DFT results

Mg solute at the Σ9 (114)[1-10] STGB in fcc Rh, 0.82 solute atoms per nm² by DFT-r2SCAN (remark: this method missed its lab check) → segregation energy at the most stable site, relative to the most stable site in bulk Rh (negative = bound) -0.66 eV
beta-gallium oxide, Re substitutional on Ga, charge +2, spin 1, on the Ga site with 6 O at a mean 2.00 Å, about C1 symmetry, nucleus: Ga with 6 O at 1.90 to 2.19 Å, 3.18 Å from the atom with the most spin by DD-PBE0 on HSE06 geometries → nuclear quadrupole coupling constant (NQCC) of gallium-69 13.6 MHz, spin density integrated over the atom's Voronoi cell 0.008 electrons
gallium phosphide (GaP), H interstitial neighboring a Mg substitutional on Ga, charge 0, Cs symmetry, local vibrational mode: the 3rd highest of 6 by DFT-r2SCAN (remark: the cell may be too small) → harmonic vibrational wavenumber 480 cm⁻¹, harmonic vibrational frequency (64-site supercell, single k-point) 508 cm⁻¹, harmonic frequency with the defect's H replaced by D 475 cm⁻¹, harmonic wavenumber ν̃ of the ²⁶Mg-labelled defect (²⁶Mg replacing ²⁴Mg) 471 cm⁻¹
PCH3* → CH3* + P* step on a η2-CuAl(001) slab with Al/Cu termination, Miller indices referred to axes b < c < a by r2SCAN+rVV10//rev-vdW-DF2 (remark: the same calculation in rev-vdW-DF2 missed its lab check) → forward activation barrier from the adsorbed reactant 1.14 eV